First-principles data

| crystal | symmetry | functional | formation energy per atom [eV atom⁻¹] |
|---|---|---|---|
| PdTi₈As₄Te₈ | P3m1 | r2SCAN | -0.87 |
| RhPSe | P2₁3 | r²SCAN+rVV10 | -0.75 |
| Al4AsP3 | P-43m | r2SCAN | -0.71 |
| K₂HF | R-3m | r2SCAN | -1.61 |
| Al₄Zr₃Ta₃N₁₂ | R-3m | r2SCAN | -1.42 |
| Ba₂Sc₈In₂Ga₂O₃ | I4/mmm | r2SCAN | -1.50 |
| Al(PO₃NH₃)(SO₄) | P3 | r²SCAN+rVV10 | -1.80 |
| ZnSbO₃F | Cm | r²SCAN+rVV10 | -1.90 |